Compound	Space group	System	Functional	Remark	Result
rhombohedral CaTaN2	R-3m	-	r²SCAN	-	bulk resistivity at room temperature 63.3 uOhm cm
monoclinic Cs2TeSe3	Cm	-	HSE	-	computed smallest direct gap 2.12 eV
monoclinic CrSb2S4Br	C2/m	-	r²SCAN+rVV10	-	net magnetic moment μ 0.00 μ_B/atom
hexagonal Ti2Ni3Si	P6_3/mmc	-	r²SCAN	-	volume per atom 12.4 Å³ per atom
hexagonal La2Tl2I	P6_3/mmc	-	r²SCAN+rVV10	-	D_calc 8.28 g/cm³; atomisation energy per atom 3.73 eV per atom
orthorhombic lead cyanamide (PbCN2)	Pnma	-	r²SCAN	-	static εr 41.6
monoclinic Na4CaP6O18	C2/c	-	r²SCAN	-	computed band-gap energy 6.21 eV
hexagonal ThGaAl	P-6m2	-	r²SCAN	-	electrical resistivity of a square nanowire 8 nm wide at 300 K (r2SCAN) 87.7 uOhm cm
trigonal LiScS2	P3m1	-	r²SCAN	without LO-TO splitting	ω_max(Γ) 413 cm⁻¹
monoclinic aluminium vanadate (AlVO4)	Cc	-	r²SCAN	-	enthalpy of formation -2.82 eV per atom
tetragonal CsNaO	P4/nmm	-	r²SCAN	-	D_calc 4.45 g/cm³; energy above the convex hull of competing phases 12 meV per atom; atomisation energy per atom 2.76 eV per atom
orthorhombic magnesium hydroxyfluoride (Mg(OH)F)	Pmn2_1	-	HSE	-	computed band-gap energy 7.03 eV
cubic NaTl2BiF6	Fm-3m	-	HSE	-	computed band-gap energy 4.99 eV
monoclinic BeSnF6	P2_1/c	-	r²SCAN+rVV10	-	D_calc 3.73 g/cm³; atomisation energy per atom 4.53 eV per atom
tetragonal K2TiGeSe4	I-42m	-	r²SCAN	-	D_calc 3.75 g/cm³; energy above the convex hull of competing phases 67 meV per atom; atomisation energy per atom 3.66 eV per atom
K2Al2As2O7	R-3m	-	r²SCAN	-	volume per atom 16.7 Å³ per atom
half-Heusler TiNiSi	-	temperature: 300	Boltzmann equation in PET-MAD, on a structure that the potential relaxed and DFT didn't	-	orientationally averaged κph at T = 300 K from the BTE with MLIP force constants 38.31 W/mK; maximum directional lattice thermal conductivity κ_lat at T = 300 K (BTE with MLIP force constants) 38.31 W/mK; lowest principal lattice thermal conductivity (LTC) at 300 K from a phonon BTE calculation with a machine learning potential (MLP) 38.31 W/mK; anisotropy factor κ_lat(max)/κ_lat(min) at T = 300 K from the BTE with MLIP force constants 1.00; isotopically pure mean κL at 300 K (MLIP, BTE) 43.68 W/mK; MLIP-predicted mean relative line width of the phonon modes at 300 K from the Peierls-Boltzmann equation 0.3 %
RbNbO3	P-1	-	r²SCAN	-	enthalpy of formation -2.73 eV per atom
orthorhombic tungsten monoboride (WB)	Pnma	compare: structure	PBEsol against the same structure	-	PBEsol energy relative to the lower-energy structure in its trial report 32 meV per atom
Be2ZnP2	R3m	-	GGA-PBEsol	-	net magnetic moment μ 0.00 μ_B/atom
orthorhombic LuCoRh2B2	Cmmm	-	r²SCAN+rVV10, from the Fermi surface	-	⟨ωp⟩ 4.20 eV
hexagonal Al3BC3	P6_3/mmc	-	r²SCAN+rVV10	-	m*_DOS,e 1.41 mₑ; m*e along the lightest axis 0.67 mₑ; heaviest principal electron mass 0.75 mₑ; CB to CB+1 separation ΔE at the CBM k-point 0.47 eV; DOS effective mass md* for holes 2.74 mₑ; mh* along the lightest direction 0.90 mₑ
tetragonal Cs2Cd2SnSb	P4mm	-	phonons alone in r²SCAN, at 300 K	-	electron MFP at 300 K from r²SCAN 9.1 nm
cubic NaPdP	P2_13	-	r²SCAN, from the Fermi surface	-	⟨ωp⟩ 2.74 eV
tetragonal CuAl4Sb3Te2	I-4m2	-	r²SCAN	-	net magnetic moment μ 0.00 μ_B/atom
cubic NaLaPd4	F-43m	-	r²SCAN	-	enthalpy of formation -0.63 eV per atom
hexagonal SrPd3Be2	P6/mmm	-	phonons alone in r²SCAN, at 300 K	-	electron MFP at 300 K from r²SCAN 15.4 nm
orthorhombic Sr4CdGe3	Pmm2	-	r²SCAN	-	site magnetic moment (max.) 0.03 μ_B; spontaneous magnetization 0.01 T; Fermi-level spin polarization magnitude 10 %
Heusler ScNi2Sn	-	-	PET-OMAD	-	isochoric thermal pressure coefficient γV (ML potential, 300 K) 5.95 MPa/K
tetragonal magnesium imide (MgNH)	P4/nmm	-	vdW-DF-cx	-	computed smallest direct gap 1.94 eV
orthorhombic ditellurium chloride (Te2Cl)	Cmcm	-	r²SCAN+D4	-	computed Kane energy at the minimum direct band gap 1.01 eV
rhombohedral PdGaO2	R-3m	-	GGA-PBEsol	-	bulk resistivity at room temperature 4.9 uOhm cm